At the PBEsol level, the band of the bend of OH bonded to Si (mixed with the Si-O stretch of OH bonded to Si; one mode per cell) at the reacting site before the step O-HfCl3* + H2S → O-HfCl2(SH)* + HCl (earlier: HfCl4 binds at O-H and loses Cl as HCl) on α-cristobalite SiO2(101) with 4.9 single silanols per nm² (1.6 nm² cell) (remark: not checked against measurements) shows an infrared intensity (per cell, field normal to the surface) of 50 km/mol.
According to PBEsol, the band of the antisymmetric deformation of CH3 bonded to Ge (2 modes per cell) at the reacting site after the step SiH3CH3(g) → SiH3* + CH3* (at the two atoms of one dimer (bare Ge and bare Ge)) on (001) face of silicon (2×1 structure, rest of the surface covered with H) (cell covering 2.4 square nanometres) (remark: not checked against measurements; the product may have lower forms) has an infrared intensity (per cell, field normal to the surface) of 0.7 km/mol.